- ordered WSi0.5Ge1.5 in C2: SCAN mean density of states in a window of roughly ±0.2 eV centred on EF 0.405 states/eV per atom
- AuGaSiSe4 in I-4: GGA-PBEsol effective mass of electrons 0.14 mₑ
- BeHg3S2Se2 in Fmm2, -2% biaxial strain in the (001) plane: TM V/N 23.5 A^3/atom
- RbCsCd2As2 in P-3m1, on the lattice of RbCsZn2As2: HSE06 (remark: without LO-TO splitting) ω_max(Γ) 268 cm-1
- YWO4 in Cmmm: HSE06 V/N 12.9 A^3/atom
- SbScSe2Te in Cm: r2SCAN+D3(BJ) formation enthalpy -1.02 eV/atom
- ZrTiNbGa in Cmm2: PBEsol+DMFT largest local d moment surviving at long times in the paramagnet 0.157 Bohr magnetons, maximum short-time (τ = 0) d-shell moment 1.755 Bohr magnetons, quasiparticle mass enhancement 1/Z 1.106
- TiTaPd2Si2 in Amm2: GGA-PBEsol formation enthalpy -0.44 eV/atom
- Ta2NbSnS8 in Pmm2: r2SCAN+D3(BJ) calculated bandgap 0.00 eV
- BaBi2S2O4 in C2: r²SCAN V/N 20.5 A^3/atom
- V2CO in R3m: GGA-PBEsol V/N 8.9 A^3/atom
- Si4C3Ge in Pmm2, at 6 GPa: SevenNet-0 (machine-learned potential) lowest optical phonon frequency at Γ (imaginary shown as negative) 108.2 cm-1
- NiCuAs2 in P-3m1: PET-OMat-S (machine-learned potential) lowest optical phonon frequency at Γ (imaginary shown as negative) 99.79 cm-1
- Na2InAsI6 in R3: HSE06 calculated smallest valence-to-conduction band gap at the same k-point 1.541 eV
- LiIrSe2 in R-3m, -3% biaxial strain in the (11-20) plane: GGA-PBEsol lowest optical phonon frequency at Γ (imaginary shown as negative) 115.7 cm-1
- YNi2Ge in R-3m: SevenNet-l3i5 (machine-learned potential) bulk modulus 108 GPa